At the HSE06 level, Cd15BeO16 (Im-3m) (spin-paired calculation) shows a ΔEf of -1.04 eV per atom.
According to rev-vdW-DF2, Bi2Se (P-3m1) has a ΔEf of -0.16 eV per atom.
According to r2SCAN+rVV10, Sr2CuF6 (Cmce) has a ΔEf of -3.48 eV per atom.
At the r2SCAN level, Sm2CoGa8 (P4/mmm) shows a ΔEf of -0.48 eV per atom.
According to LDA, LaCu4Al2 (Pnma) has a ΔEf of -0.32 eV per atom.
At the r2SCAN level, HfW2N (P4/nmm) shows a ΔEf of -0.89 eV per atom.
According to r2SCAN+rVV10, CaCrTeO6 (P-31c) has a ΔEf of -2.10 eV per atom.
According to r2SCANh, YAl7Te16O44 (P1) has a ΔEf of -1.73 eV per atom.
At the r2SCAN+rVV10 level, antiperovskite Sc3InN (Pm-3m) shows a ΔEf of -1.31 eV per atom.
At the r2SCAN level, In3AsSe3 (Pmm2) shows a ΔEf of -0.59 eV per atom.
According to r2SCAN, GaHf3N2 (P6_3/mmc) has a ΔEf of -1.43 eV per atom.
According to r2SCAN, Ti2Ru3Sn2 (R3m) has a ΔEf of -0.47 eV per atom.